Simulation summary

a free-standing (011) film of 7 cation layers cut from polar orthorhombic (Pca21) ZrO2 (polar axis c, bare) was studied in HSE06 on r²SCAN+rVV10 geometries (remark: not checked against measurements; includes the effect of the field from its faces' net charge; it may have no barrier to the lower form; only metastable), where its surface excess energy per unit area relative to the parent crystal, averaged over both sides equals 1.593 J/m^2 and its ΔE_tot w.r.t. the bulk P21/c phase equals 600.2 meV per cation.

Within r²SCAN+rVV10, a slab model of the orthorhombic Pca21 HfO₂ (101) surface (free-standing, 8 cation layers) (polar axis c, with 2 × (OH⁻ added on the positive face and H⁺ added on the negative face) per 36 Å² cell) (remark: not checked against measurements; includes the effect of the field from its faces' net charge) is found to have a surface excess energy per unit area relative to the parent crystal and gaseous H₂O at 0 K, averaged over both sides of 1.257 J/m^2, a relative energy (references: bulk monoclinic P21/c and free H₂O, 0 K) of 401.7 meV per cation and a total-energy change per pair of compensating surface charges, relative to the bare film, with H₂O consumed (negative if favored) of -2.528 eV.

a slab model of the orthorhombic Pca21 Hf₀.₅Zr₀.₅O₂ (011) surface (free-standing, 8 cation layers) (polar axis c, Hf and Zr in alternate planes, with 3 × (O replaced by NH) on each face per 37 Å² cell) was studied in HSE06 on r²SCAN+rVV10 geometries (remark: not checked against measurements; includes the effect of the field from its faces' net charge; it may have no barrier to the lower form; only metastable), where its slab excess energy over the bulk crystal and isolated NH₃ and H₂O at 0 K, divided by the combined area of both faces equals 2.855 J/m^2 and its ΔE vs. bulk m-phase (P21/c) and free NH₃ and H₂O at 0 K equals 901.4 meV per cation.

Within HSE06 on r²SCAN+rVV10 geometries, I41/amd TiO₂ (anatase) as a freestanding (112) slab 2 cation layers thick (bare) (remark: not checked against measurements; the film left that phase as it relaxed, and what it became depends on the search) is found to have a surface excess energy per unit area relative to the parent crystal, averaged over both sides of 0.616 J/m^2 and an abs. face-to-face vacuum-level offset of 0.00 eV.